MnPd4I (I4/mmm)
functional: r2SCAN
bulk modulus B: 43 GPa

Mg2N2Ti3 (P-3m1, trigonal)
functional: r2SCAN
formation energy: -1.1 eV/atom

O7Pa2Sr2 (Fd-3m, cubic)
functional: r2SCAN
computed bandgap: 1.6 eV

AcSn3 (P63/mmc, hexagonal)
functional: r2SCAN
cell volume per atom: 30 A^3/atom

Cl2S3Zn4 (Pmn21, orthorhombic), (010)-oriented surface
functional: r²SCAN+rVV10
surface formation energy: 0.1 J m-2

Cu2O6Sr3 (I4/mmm, tetragonal)
functional: r2SCAN
remark: the crystal is unstable
O2 release energy: -0.51 eV per molecule

MgAlReN4 (P4122)
functional: HSEsol
cell volume per atom: 10 A^3/atom

Ca2Hg3MgO6 (P63/mcm, hexagonal)
functional: r2SCAN
ρ: 6.99 g/cm3
energy relative to competing phases: 16 meV atom⁻¹
atomisation energy per atom: 3.85 eV/atom

zinc-blende indium(III) phosphide (F-43m, cubic)
functional: r²SCAN+rVV10
ρ: 4.75 g/cm3
energy relative to competing phases: -250 meV atom⁻¹
atomisation energy per atom: 3.45 eV/atom
measured: density = 4787 kg/m³ (cubic -43m), cohesive energy = 3.48 eV per atom

GaInTe2 (R3m, rhombohedral)
functional: HSE06
computed minimum direct band gap: 0.94 eV
computed band gap with SOC: 0.75 eV

Au7Hf2Y (Pmmn, orthorhombic)
functional: r2SCAN
magnetic moment per atom: 0.0 μ_B/atom

Mn4S5Sr (R-3m, rhombohedral)
functional: HSE06
computed minimum direct band gap: 2.97 eV

TiW2Al (Fm-3m)
functional: r2SCAN
formation energy: 0.2 eV/atom

N2ScZr (R-3m, rhombohedral), neutral vacant nitrogen site
functional: r2SCAN
vacancy-induced Δμ_tot: 0.00 Bohr magnetons

Al2Au3Ir5Mn4 (P4mm, tetragonal)
functional: r2SCAN
cell volume per atom: 15 A^3/atom

BO6Rh3 (Pnma, orthorhombic), (111)-oriented surface
functional: r2SCAN
remark: may be polar
surface formation energy: 1.6 J m-2